formula  space group  system  theory  remark  magnetic moment per atom [μB per atom]
Ca$_{2}$CuFeO$_{3}$S  -  (100) film, about 8 Å thick, with Mn for the outermost Fe  DFT-HSE06  -  0.6
Cl$_{3}$CoCuI  No. 1  -  DFT-PBEsol  -  0.7
Pd2HoSi2(100) surface  #139  4.1 Å thick  DFT-PBEsol  -  0.7
UCrO4  P21/c  -  MS-PBEl  -  0.7
calcium ruthenium trioxide (CaRuO$_{3}$)  No. 62  -  HSEsol  -  0.4
Ni$_{4}$Pt$_{5}$  -  (001) film, about 8 Å thick ({210} on the underlying cubic axes), with Cu for the outermost Ni  MVS  -  0.4
(11-20) O$_{6}$Pb$_{2}$RuTa surface  No. 148  5.6 Å film  DFT-HSE06  -  0.1
TiAuAl  -  (11-20) film, about 11 Å thick, with Sn for the outermost Al  v2-sregTM  -  0.1
(001) MnSe$_{8}$Ti$_{4}$ surface  No. 216  5.2 Å film  HISS  -  0.5
cobalt(II) oxide (CoO)  No. 186  (10-10) slab, 9.3 Å film  DFT-r2SCAN  not the ground state  1.4
AgBa$_{2}$Si  -  (11-20) film, about 9 Å thick (on the ordered crystal's own axes), with Cu for the outermost Ag  DFT-r2SCAN  -  0.0
manganese disulfide (MnS$_{2}$)  No. 166  sheet, 4 layers  DFT (LDA)  -  0.8